Compound & Symmetry & Theory & Remark & Result \\
\hline
Sr$_2$PbSnO$_6$ & P2$_1$/c & MACE-MPA-0 (machine-learned potential) & without LO-TO splitting & highest Γ-point phonon frequency 633 cm-1 \\
ScZrN & P3m1 & PET-OMAD-S (machine-learned potential) & - & B$_0$ 119 GPa \\